Computed values

At the r²SCAN ΔSCF on r²SCAN+rVV10 geometries level, a surface Al atom (bonded to 3 O, and to Cl of the adsorbate; 0.2 Å below the adsorbate-free surface's top heavy atom) beside reacted HfCl4 (split into Cl3Hf (on Al and O) and Cl (on Al)) on bare amorphous Al2O3 (coverage 0.90 per nm²) (remark: its lab check passed, but had no case like this; one small patch, and a learned potential made the glass; its calibration, in a metal, may not carry over; other products may be lower) shows an Al 2p3/2 core-level binding energy (CLBE, from the surface's pre-adsorption vacuum level, aligned to one measured peak) of 80.55 eV.